{"formula": "rock-salt zinc oxide(001) surface", "case": "6.5 Å film", "xc": "PBE", "calculated energy gap [eV]": 0.69, "observed": "bulk ZnO (phase not stated): band gap = 3.37 eV (bulk literature value)"}
{"formula": "rhombohedral ordered Zn0.5Cd0.5CO3", "sg": "R-3", "xc": "HSE06@PBE", "calculated energy gap [eV]": 4.93}
{"formula": "monoclinic TaSnTe4", "sg": "P2/m", "case": "isolated sheet, 1 layer", "xc": "revPBE", "calculated energy gap [eV]": 0.00}
{"formula": "tetragonal ScTaO4 (scandium tantalate)", "sg": "I-4m2", "xc": "LAK", "calculated energy gap [eV]": 3.43}
{"formula": "GaN", "case": "(110) film, about 11 Å thick", "xc": "PBE", "calculated energy gap [eV]": 1.56}
{"formula": "In2TeSe", "sg": "R3m", "case": "sheet, 1 layer", "xc": "HSE06@PBE", "calculated energy gap [eV]": 1.75}
{"formula": "orthorhombic ordered Sn0.5Ge0.5TiO4", "sg": "Pmmm", "xc": "r2SCAN", "calculated energy gap [eV]": 1.89}
{"formula": "tetragonal GaAl2P3(100) surface", "sg": "I-4m2", "case": "7.7 Å film", "xc": "PBE", "calculated energy gap [eV]": 1.40}
{"formula": "tetragonal ordered Ge0.5Si0.5O2", "sg": "P-421m", "xc": "HSE06", "calculated energy gap [eV]": 4.62}
{"formula": "Pb5SSe4", "sg": "Immm", "xc": "HSE06", "calculated energy gap [eV]": 0.90}
{"formula": "4H-silver(10-10) surface", "case": "5.1 Å film", "xc": "PBE", "calculated energy gap [eV]": 0.00, "observed": "bulk Ag (Fm-3m): band gap = 0 eV (a metal, no gap)"}
{"formula": "ferroelectric lithium niobate", "xc": "HSE06@PBE", "calculated energy gap [eV]": 5.45, "observed": "optical gap = 3.85 eV (single crystal, congruent composition, absorption edge at 322 nm)"}
{"formula": "orthorhombic ordered Si0.5Ge0.5(100) surface", "sg": "Pnma", "case": "19.6 Å film, hydrogen-capped", "xc": "HSE06", "calculated energy gap [eV]": 1.11, "observed": "Si0.5Ge0.5 (alloy, amorphous): optical gap = 1.45 eV (film, hydrogenated a-Si,Ge:H, about 50 at.% Ge, glow discharge, Tauc plot)"}
{"formula": "HfZrO4", "sg": "C2/m", "case": "sheet, 1 layer", "xc": "rVV10", "calculated energy gap [eV]": 4.48}
{"formula": "RbLuOS", "sg": "R3m", "case": "(11-20) surface, 7.4 Å film", "xc": "HSE06@PBE", "calculated energy gap [eV]": 3.39}
{"formula": "tetragonal PtNi3", "sg": "P4/mmm", "xc": "PBEsol", "calculated energy gap [eV]": 0.00}
{"formula": "trigonal Cs2LiGaH6", "sg": "P-3m1", "xc": "LDA", "calculated energy gap [eV]": 1.45}
{"formula": "monoclinic Sn3S2Se4", "sg": "Cm", "case": "isolated sheet, 2 layers", "xc": "r²SCAN+D3(BJ)", "calculated energy gap [eV]": 1.01}
{"formula": "3R-tungsten disulfide", "sg": "R3m", "xc": "HSE06", "calculated energy gap [eV]": 1.47, "observed": "optical gap = 2.07 eV (3R)"}
{"formula": "monoclinic ordered LuTa0.5Nb0.5O4", "sg": "P2", "xc": "r2SCAN", "calculated energy gap [eV]": 3.99}
{"formula": "orthorhombic GeSc2SeTe2S", "sg": "Imm2", "xc": "PBE", "calculated energy gap [eV]": 0.00}
{"formula": "ScAl3O6", "sg": "R3", "xc": "PBE", "calculated energy gap [eV]": 5.18}
{"formula": "hexagonal La6TiVO12", "sg": "P-62m", "xc": "LAK", "calculated energy gap [eV]": 0.00}
{"formula": "B33 ZrNi", "sg": "Cmcm", "case": "(001) surface, 10.0 Å film", "xc": "PBE", "calculated energy gap [eV]": 0.00, "observed": "bulk ZrNi (CrB type, Cmcm): band gap = 0 eV (a metal, no gap)"}